Simulation summary

formula; space group; method; remark; result
C₁₀H₁₄O₅; P-1; r2SCAN+rVV10; -; "C45 0.3 GPa; C46 1.0 GPa; C56 -2.3 GPa"
Sc3BiSb2; Immm; r2SCAN+rVV10; -; "C11 121 GPa; C12 24.6 GPa; C13 65.1 GPa; C22 162 GPa; C23 24.4 GPa; C33 121 GPa"
C₁₀H₁₀Br₂Cu₂N₂; P-1; r2SCAN+rVV10; -; "C24 -4.6 GPa; C25 -0.9 GPa; C26 -3.4 GPa; C34 -12.4 GPa; C35 -2.9 GPa; C36 4.5 GPa"
NaGaH3BP2O10; C2/c; DFT-r2SCAN; -; "C44 64.1 GPa; C55 44.6 GPa; C66 58.5 GPa; C15 10.5 GPa; C25 -25.7 GPa; C35 -20.5 GPa"
Cs₈Ni₃O₈; C2/m; r2SCAN+U+rVV10; -; C46 0.5 GPa
Fe₃O₂₄P₆Sb₂Ti; P1; r2SCAN+U; -; "C24 0.2 GPa; C25 2.6 GPa; C26 -0.9 GPa; C34 -1.1 GPa; C35 1.0 GPa; C36 -0.1 GPa"
Sr4Hf3SnO12; P-1; DFT-r2SCAN; -; "C44 98.0 GPa; C55 92.9 GPa; C66 96.3 GPa; C14 -0.4 GPa; C15 0.0 GPa; C16 -0.1 GPa"
Ga₄GeRu₅; P4/mmm; DFT-r2SCAN; -; "C11 350 GPa; C12 165 GPa; C13 166 GPa; C33 350 GPa; C44 83.9 GPa; C66 104 GPa"
NaInCr2O8·2H2O; C2/m; DFT-r2SCAN; -; "C44 23.8 GPa; C55 20.2 GPa; C66 13.2 GPa; C15 -9.6 GPa; C25 2.1 GPa; C35 3.5 GPa"
Ag₂CuY₈; C2/m; DFT-r2SCAN; -; "C44 30.9 GPa; C55 12.5 GPa; C66 28.8 GPa; C15 -0.7 GPa; C25 0.3 GPa; C35 -4.0 GPa"
Mn₂NiO₆Sn; P1; r2SCAN+U; -; "C45 -0.8 GPa; C46 2.8 GPa; C56 6.2 GPa"
Pd6Cu5In; Cmmm; DFT-r2SCAN; -; "C44 94.7 GPa; C55 97.3 GPa; C66 20.2 GPa"
S₃SeTaTl₃; R3m; r2SCAN+rVV10; -; "C11 36.2 GPa; C12 18.7 GPa; C13 25.2 GPa; C33 34.2 GPa; C44 16.2 GPa; C14 -5.9 GPa"
Sr2RhTeO6; C2/m; DFT-r2SCAN; -; "C44 86.9 GPa; C55 32.8 GPa; C66 26.3 GPa; C15 2.7 GPa; C25 8.4 GPa; C35 37.3 GPa"
La6SbAs2Te3; C2/m; r2SCAN+rVV10; -; "C11 142 GPa; C12 19.8 GPa; C13 25.4 GPa; C22 108 GPa; C23 62.1 GPa; C33 101 GPa"
Pd₂ScZn₂; R-3m; DFT-r2SCAN; elastically unstable; "C11 184 GPa; C12 116 GPa; C13 65.9 GPa; C33 241 GPa; C44 -13.6 GPa; C14 -22.2 GPa"